Compound  Case  Method  Remark  Result
gas-phase reaction Al(CH3CH(CH3)O)(CH3)2 + Si(NH2)(OSiH3)3 → Al(NHSi(OSiH3)3)(CH3CH(CH3)O)(CH3) + CH4  second reactant: a molecular model of an amino group on oxide; surface modeled: silicon oxynitride  PW6B95-D3(BJ)//ωB97X-D3(BJ)  not checked against measurements; the new group bends back onto the metal, which a surface may not allow  enthalpy change of the reaction at 298 K -145.5 kJ mol⁻¹
gas-phase reaction GaH2(OtBu) → GaH2(OH) + Me2C=CH2  -  r2SCAN-D4//PBE0-D3(BJ)  not checked against measurements  reaction enthalpy ΔH_r at T = 298 K 59.7 kJ mol⁻¹
gas-phase reaction CrO2(OiPr)2 → CrO2(OH)(OiPr) + propene  -  CCSD(T)//PBE0-D3(BJ)  not checked against measurements  reaction enthalpy ΔH_r at T = 298 K 82.3 kJ mol⁻¹
gas-phase reaction Mn(EtCp)2 + NH3 → Mn(EtCp)(NH2) + EtCpH  -  r2SCAN-D4//PBE0-D3(BJ)  not checked against measurements; the functionals disagree widely; a ground state's spin is unsure  reaction enthalpy ΔH_r at T = 298 K 100.2 kJ mol⁻¹
gas-phase reaction Al(N(CH3)2)(C2H5)2 → Al(N(CH3)2)(C2H5) + C2H5  -  ωB97M-V//PBE0-D3(BJ)  not checked against measurements  reaction enthalpy Δ_rH at T = 298 K 332.5 kJ mol⁻¹
gas-phase reaction Sc(vinyl)3 → ScH(vinyl)2 + C2H2  -  ωB97M(2)//PBE0-D3(BJ)  not checked against measurements  reaction enthalpy ΔH_r at T = 298 K 193.4 kJ mol⁻¹
the gas-phase ligand exchange Si(CH3)3(N(CH3)2) + SiH2Cl2 → SiCl(CH3)2(N(CH3)2) + SiH2ClCH3  -  CCSD(T)//ωB97X-D3(BJ)  not checked against measurements  enthalpy change of the reaction at 298 K -34.0 kJ mol⁻¹
the gas-phase reaction CH3CH2CH2CH3 → CH3CH2CH2 + CH3  -  r2SCAN+rVV10//PBE0-D3(BJ)  not checked against measurements  reaction enthalpy Δ_rH at T = 298 K 338.3 kJ mol⁻¹
gas-phase reaction SiH2Me2 + NH3 → SiHMe2(NH2) + H2  -  ωB97M(2)//PBE0-D3(BJ)  -  reaction enthalpy ΔH_r at T = 298 K -42.1 kJ mol⁻¹
vapor-phase oxidative addition (OA) step Ru(CO)4 + CH4 → RuH(CH3)(CO)4  -  PW6B95-D3(BJ)//ωB97X-D3(BJ)  the same calculation in ωB97M-V missed its lab check on transition metals' reaction enthalpies  enthalpy change of the reaction at 298 K -5.9 kJ mol⁻¹
protolysis reaction Al(CH3)2Cl(g) + (CH3)2NNH2(g) → Al(CH3N(CH3)NH)(CH3)2(g) + HCl(g)  -  CCSD(T)//ωB97X-D3(BJ)  -  enthalpy change of the reaction at 298 K 59.5 kJ mol⁻¹
ligand-exchange pathway from Si(OCH3)4 + Al(CH3)3 to Si(CH3)(OCH3)3 + Al(CH3O)(CH3)2 in the gas phase  -  PW6B95-D3(BJ)//ωB97X-D3(BJ)  not checked against measurements  enthalpy change of the reaction at 298 K -30.1 kJ mol⁻¹
ligand-exchange pathway from Rh(CH2CHCH2)3 + AlH3 to RhH(CH2CHCH2)2 + AlH2(CH2CHCH2) in the gas phase  -  PBE0-D3(BJ)//ωB97X-D3(BJ)  not checked against measurements  enthalpy change of the reaction at 298 K -7.4 kJ mol⁻¹
gas-phase reaction SeHEt → Se + C2H6  -  PBE0-D3(BJ)  not checked against measurements  reaction enthalpy ΔH_r at T = 298 K 160.3 kJ mol⁻¹; ΔS(298 K, 1 bar) for the reaction 100 J/(mol K)
gas-phase reaction Al(hfac)Cl2 → Al(CF3C(O)CHCO)Cl2 + CF3  hfac: hexafluoroacetylacetonate  rev-vdW-DF2//PBE0-D3(BJ)  not checked against measurements  reaction enthalpy Δ_rH at T = 298 K 375.8 kJ mol⁻¹
the gas-phase reaction Sc(Me-amd)Cp2 → ScHCp2 + CH3NC(CH3)NCH2  Me-amd: N,N'-dimethylacetamidinate  CCSD(T)//PBE0-D3(BJ)  not checked against measurements  reaction enthalpy Δ_rH at T = 298 K 331.3 kJ mol⁻¹